At the HSE12s level, vanadium replacing In (4-fold site) in Pt₃In₇ (Im3̄m) (1 in every 28 substituted) shows a density of states N(E) averaged over approximately EF ± 0.4 eV of 0.233 states/eV per atom, a near-EF spin polarization of 2.78 % and a largest single-site spin moment (m_max) of 2.768 Bohr magnetons.
According to PBEsol+SOC, Cl substituting for O in Mg2VO4 (Fd-3m) (1 in 16) has a density of states N(E) averaged over approximately EF ± 0.4 eV of 0.364 states/eV per atom, a total magnetization of the cell of 4.999 Bohr magnetons, a largest single-site spin moment (m_max) of 1.623 Bohr magnetons and a magnitude of the largest atomic orbital magnetic moment of 0.054 Bohr magnetons.
According to HISS, a neutral missing Ag atom in AgTeF₆ (Fm3̄m) (supercell of 32 atoms) has a density of states N(E) averaged over approximately EF ± 0.4 eV of 0.199 states/eV per atom.
According to GGA-PBEsol, Co₅Ni (Pm) (remark: doubtful: it relaxed to a cell whose proportions differ from the given one's by over 8%) has a density of states N(E) averaged over approximately EF ± 0.4 eV of 0.972 states/eV per atom, a near-EF spin polarization of -51.26 % and a largest single-site spin moment (m_max) of 1.611 Bohr magnetons.
According to r²SCAN, Br replacing Se (site 1 of 4) in HfSeTe (P3m1) (1 in every 16 substituted) has a density of states N(E) averaged over approximately EF ± 0.4 eV of 0.234 states/eV per atom.
According to HSE, Mn replacing Ir (site 1 of 2) in TaIr (Pmma) (1 in every 12 substituted) has a density of states N(E) averaged over approximately EF ± 0.4 eV of 0.589 states/eV per atom.
At the GGA-PBEsol level, CaCuSb (P6₃/mmc) shows a density of states N(E) averaged over approximately EF ± 0.4 eV of 0.182 states/eV per atom.
At the HISS level, a neutral missing Te atom (4-fold site) in Sc₃Te₄ (Cmmm) (supercell of 28 atoms) shows a density of states N(E) averaged over approximately EF ± 0.4 eV of 0.379 states/eV per atom.
At the LAK level, HfWSi (Pnma) shows a density of states N(E) averaged over approximately EF ± 0.4 eV of 0.346 states/eV per atom.
At the SCAN level, tantalum nitride (TaN) (P6̄2m) shows a density of states N(E) averaged over approximately EF ± 0.4 eV of 0.104 states/eV per atom.
According to r²SCAN, a neutral In vacancy (9-fold site) in Ni3AuIn2 (P-6m2) (36-atom cell) has a density of states N(E) averaged over approximately EF ± 0.4 eV of 0.838 states/eV per atom.
At the HSE level, neutral antisite Nb on the Ti sublattice in TiNbMo₂ (F4̄3m) (supercell of 32 atoms) shows a density of states N(E) averaged over approximately EF ± 0.4 eV of 0.856 states/eV per atom.
According to WC, NbAu₂ (P6/mmm) has a density of states N(E) averaged over approximately EF ± 0.4 eV of 0.368 states/eV per atom.
At the GGA-PBEsol level, Zr substituting for W (next to 1 Ge and 9 Si) in W3MoGeSi7 (Imm2) (1 in 9) shows a density of states N(E) averaged over approximately EF ± 0.4 eV of 0.216 states/eV per atom.
At the HSE level, a neutral missing Si atom (site 1 of 2) in strontium disilicide (SrSi₂) (R3̄m) (supercell of 24 atoms) shows a density of states N(E) averaged over approximately EF ± 0.4 eV of 0.191 states/eV per atom.
According to HSE, Fe substituting for V (next to 4 Mo, 4 Pd and 6 V) in V3Mo2Pd (P4/mmm) (1 in 12) has a density of states N(E) averaged over approximately EF ± 0.4 eV of 0.601 states/eV per atom and a largest single-site spin moment (m_max) of 3.396 Bohr magnetons.
At the r²SCAN level, a neutral missing F atom in Ba₂CuO₂F₂ (I4/mmm) (supercell of 35 atoms) shows a density of states N(E) averaged over approximately EF ± 0.4 eV of 0.093 states/eV per atom.
According to WC, Ni replacing Mn in manganese aluminum (MnAl) (P4/mmm) (25% Ni doping) has a density of states N(E) averaged over approximately EF ± 0.4 eV of 0.781 states/eV per atom, a near-EF spin polarization of -60.93 %, a total magnetization of the cell of 4.785 Bohr magnetons and a largest single-site spin moment (m_max) of 1.641 Bohr magnetons.
At the r²SCAN level, a neutral Mo vacancy in TaMo2CN2 (P-6m2) (24-atom cell) shows a density of states N(E) averaged over approximately EF ± 0.4 eV of 0.275 states/eV per atom.
According to r2SCAN+rVV10, MnRu₂As (P4/mmm) has a density of states N(E) averaged over approximately EF ± 0.4 eV of 0.508 states/eV per atom, a near-EF spin polarization of 67.10 % and a largest single-site spin moment (m_max) of 3.611 Bohr magnetons.
At the GGA-PBEsol level, S replacing Te (site 4 of 5) in Ti₃Te₅ (P1̄) (1 in every 20 substituted) shows a density of states N(E) averaged over approximately EF ± 0.4 eV of 0.655 states/eV per atom.
According to GGA-PBEsol, a neutral Ti-on-Hf antisite in Hf2TiPt9 (P4/mmm) (24-atom cell) has a density of states N(E) averaged over approximately EF ± 0.4 eV of 0.521 states/eV per atom.
At the MVS level, Mo₂Sn₃Te₁₀ (C2/m) shows a density of states N(E) averaged over approximately EF ± 0.4 eV of 0.523 states/eV per atom.
According to GGA-PBEsol, Sn replacing Sb (4-fold site) in La₂IrNi₄Sb₃ (P4̄m2) (8.33% Sn doping) has a density of states N(E) averaged over approximately EF ± 0.4 eV of 0.878 states/eV per atom.
According to vdW-DF3-opt1, Ti₂ZnAl₃ (P2/m) has a density of states N(E) averaged over approximately EF ± 0.4 eV of 0.513 states/eV per atom.
At the r²SCAN level, La replacing Ba in BaCu₄O₄ (P4/nbm) (1 in every 4 substituted) shows a density of states N(E) averaged over approximately EF ± 0.4 eV of 0.525 states/eV per atom, a near-EF spin polarization of -30.26 %, a total magnetization of the cell of 6.968 Bohr magnetons and a largest single-site spin moment (m_max) of 0.356 Bohr magnetons.
At the MS0 level, Sb replacing Ni in HfNi₂Si₂ (I4/mmm) (1 in every 10 substituted) shows a density of states N(E) averaged over approximately EF ± 0.4 eV of 0.367 states/eV per atom.
At the r2SCAN+D3(BJ)-ATM level, neutral antisite Al on the Mo sublattice (next to 9 Al and 3 Pt) in Mo₂PtAl₉ (R3) (supercell of 48 atoms) (remark: doubtful: the average over energy may be far from the value at the Fermi level itself, and can even change the other way) shows a density of states N(E) averaged over approximately EF ± 0.4 eV of 0.308 states/eV per atom.
At the r2SCAN-L level, PtIn₄Ga (P4/mmm) shows a density of states N(E) averaged over approximately EF ± 0.4 eV of 0.345 states/eV per atom.
According to HSE, Y replacing Nb in hexagonal niobium diboride (1 in every 8 substituted) has a density of states N(E) averaged over approximately EF ± 0.4 eV of 0.277 states/eV per atom.
At the HSE level, a neutral missing Zr atom in ZrNb₂N₃ (R32) (supercell of 48 atoms) shows a density of states N(E) averaged over approximately EF ± 0.4 eV of 0.254 states/eV per atom.
At the GGA-PBEsol level, YPt₂Ge (Pnma) shows a density of states N(E) averaged over approximately EF ± 0.4 eV of 0.365 states/eV per atom.